At the DFT-r2SCAN level, Sc$_3$Ru$_3$Ge$_2$B (P$\bar{6}$2m, hexagonal) shows a CIE 1976 lightness of 76, a CIE 1976 a* coordinate of 4, a b* value of 3 and a C*$_{ab}$ of 5.
At the DFT-r2SCAN level, TaRu$_3$ (Pm$\bar{3}$m, cubic) shows a CIE 1976 lightness of 78, a CIE 1976 a* coordinate of 11, a b* value of -10 and a C*$_{ab}$ of 15.
According to DFT-r2SCAN, In$_5$Ga$_4$ (C2/m, monoclinic) has a CIE 1976 lightness of 94, a CIE 1976 a* coordinate of 0.00, a b* value of -1 and a C*$_{ab}$ of 1.
According to r2SCAN+rVV10, LaAuTe (P4/nmm) has a CIE 1976 lightness of 73, a CIE 1976 a* coordinate of -4, a b* value of 6 and a C*$_{ab}$ of 8.
At the DFT-r2SCAN level, ThGeN (P21/m) shows a CIE 1976 lightness of 67, a CIE 1976 a* coordinate of -5, a b* value of -3 and a C*$_{ab}$ of 6.
At the DFT-r2SCAN level, Sc$_2$Rh$_3$Zn (P$\bar{3}$m1, trigonal) shows a CIE 1976 lightness of 76, a CIE 1976 a* coordinate of 1, a b* value of 9 and a C*$_{ab}$ of 9.
At the DFT-r2SCAN level, MgRhTe (F$\bar{4}$3m, cubic) shows a CIE 1976 lightness of 57, a CIE 1976 a* coordinate of 1, a b* value of -1 and a C*$_{ab}$ of 1.
At the DFT-r2SCAN level, SrLa$_5$N$_6$ (C2/m, monoclinic) shows a CIE 1976 lightness of 53, a CIE 1976 a* coordinate of 0.00, a b* value of 1 and a C*$_{ab}$ of 1.
According to DFT-r2SCAN, SrLa$_2$Mg$_3$ (P4/mmm, tetragonal) has a CIE 1976 lightness of 81, a CIE 1976 a* coordinate of -3, a b* value of 4 and a C*$_{ab}$ of 5.
At the DFT-r2SCAN level, Mg$_5$ZrIr$_6$ (Cmmm, orthorhombic) shows a CIE 1976 lightness of 78, a CIE 1976 a* coordinate of -1, a b* value of 2 and a C*$_{ab}$ of 3.
According to DFT-r2SCAN, BaNbS$_3$ (P6$_3$/mmc, hexagonal) has a CIE 1976 lightness of 64, a CIE 1976 a* coordinate of -3, a b* value of 7 and a C*$_{ab}$ of 8.
At the DFT-r2SCAN level, BaPdZnGa2 (I-4m2) shows a CIE 1976 lightness of 79, a CIE 1976 a* coordinate of 4, a b* value of 5 and a C*$_{ab}$ of 7.